15R-zinc(II) sulfide, Zn_S, Wyck. 3a, frac. coords. 0 0 0.32, most defect-favoring growth limit / r2SCAN with HSE06 band edges (remark: further charges may be stable) / E_f(q = +2, EF = E_VBM): -0.46 eV / E_f(q = +1, EF = E_VBM): 1.22 eV / E_f(q = 0, EF = E_VBM): 3.14 eV / E_f(q = -1, EF = E_VBM): 5.90 eV / E_f(q = -2, EF = E_VBM): 9.12 eV / E_f(q = -3, EF = E_VBM): 13.00 eV
HgCdTe2 (P3m1), Hg_Cd, under the most favorable growth conditions for the defect / r2SCAN+rVV10 with HSE06 band edges / E_f(q = 0, EF = E_VBM): 0.00 eV